Compound  Space group  Case  expt.  Theory  Remark  Result
LaNiBi2  P4/nmm  -  -  SevenNet-l3i5 (machine-learned potential)  -  enthalpy of formation -0.58 eV atom⁻¹
Al₄NP₂Sb  No. 115  biaxially strained by +1.6% in the (110) plane  -  r²SCAN  -  lowest optical-branch frequency at the BZ center (negative for an imaginary mode) 73.64 1/cm
CaSnF6  P312  -  -  r2SCAN+D3(BJ)  -  enthalpy of formation -3.33 eV atom⁻¹
ZrSnTe  No. 129  -  -  OFR2  -  enthalpy of formation -0.78 eV atom⁻¹
Mg2Cd2ZnSe5  Imm2  -  -  GGA-PBEsol  without LO-TO splitting  highest phonon wavenumber at q = 0 (without LO–TO splitting) 322 1/cm
Hf2Ru6B  Fm-3m  -  -  HSE12  -  average DOS within approximately ±0.2 eV of the Fermi level 0.757 states/eV per atom
KGaAsH  No. 156  -  -  GW (G₀W₀@PBE)  -  computed bandgap 1.72 eV
SrRhSi3  I4mm  -  -  r²SCAN  -  (ρλ)_c 15.83 10⁻¹⁶ Ω m²
HfZrNi₄Al₂  No. 187  -  -  BLYP  -  computed bandgap 0.00 eV
MgCdS₂  No. 115  -  -  HSE  -  computed minimum direct energy gap 3.178 eV
Pt₇Ni  No. 225  (001) plane strained biaxially by +2%, remaining dimensions unchanged  -  r²SCAN  doubtful  net spin moment 0.47 μB per atom
Sc₂GaN₃  No. 12  -  -  GGA-PBEsol  -  lowest optical-branch frequency at the BZ center (negative for an imaginary mode) 75.23 1/cm
CdInGaSe₂Te₂  No. 5  -  -  mBJ  -  computed bandgap 1.82 eV
YInN₂  No. 141  -  -  HSE  -  computed bandgap 2.15 eV
LaMoGeN  P4/nmm  -  -  PET-OMat-S (machine-learned potential)  -  elastic tensor component C11 149.0 GPa; elastic tensor component C12 127.2 GPa; elastic tensor component C13 95.15 GPa; elastic tensor component C33 279.9 GPa; elastic tensor component C44 -52.91 GPa
TlSeO₃F  No. 11  -  -  LDA  doubtful: it includes the strain energy of another functional's geometry  enthalpy of formation -1.20 eV atom⁻¹
Ba6HfO8  Fm-3m  -  -  HSEsol  -  computed bandgap 3.73 eV
La₂GaSn₂Ge  No. 187  -  -  MS1  -  average volume per atom 26.4 A^3/atom
Cd₃Zn₃S₄Se₂  No. 156  -  -  TASK  -  me* 0.21 m_0
MgAg₂SiSe₄  No. 82  -  -  EV93  -  ⟨ε∞⟩ 6.120; n_avg (long-wavelength limit, mean over directions) 2.474
TiCu2Ag  P4mm  -  -  r²SCAN  -  ρ0λ within the basal plane 7.418 10⁻¹⁶ Ω m²; (ρλ)_c 14.27 10⁻¹⁶ Ω m²
Lu₂SnSe  No. 166  -  -  GGA-PBEsol  -  average DOS within approximately ±0.2 eV of the Fermi level 0.423 states/eV per atom; mean Fermi speed 4.292 10⁵ m/s; Voigt–Reuss–Hill shear modulus 24.59 GPa; Young's modulus E in the Hill approximation 65.69 GPa; elastic tensor component C11 82.96 GPa; elastic tensor component C12 50.75 GPa
hcp In  P63/mmc  started as Cmcm  -  GAM  -  average DOS within approximately ±0.2 eV of the Fermi level 0.479 states/eV per atom; mean Fermi speed 13.92 10⁵ m/s
CaPdCuGe2  I-4m2  -  -  GGA-PBEsol  -  enthalpy of formation -0.57 eV atom⁻¹
MgPt₅  No. 65  -  -  PET-OMAD-S (machine-learned potential)  -  average volume per atom 15.0 A^3/atom
LaYMn₂Ru₂P₄  No. 21  -  -  MACE-MPA-0 (machine-learned potential)  -  compression modulus 116 GPa
Pd7Cd  Fm-3m  -  -  PET-MAD-S 1.6 (machine-learned potential)  -  aggregate compressional wave velocity VP 4.334 km/s; polycrystalline shear wave velocity 1.953 km/s; Debye temperature from elastic constants 263.9 K
Nb2WCN2  Amm2  -  -  r²SCAN  -  average volume per atom 10.8 A^3/atom
gallium(II) iodide (GaI₂)  No. 12  -  -  rVV10  -  enthalpy of formation -0.76 eV atom⁻¹
InGaO₃ II  -  -  InGaO3 (β-Ga2O3 type, C2/m): band gap = 3.3 eV (approximate)  HSE12  -  computed minimum direct energy gap 4.038 eV
Hg₃ZnSe₄  No. 121  -  -  PET-MAD-S 1.6 (machine-learned potential)  -  average volume per atom 27.8 A^3/atom
In₄AlN₅  No. 44  -  -  HSE  -  computed bandgap 1.08 eV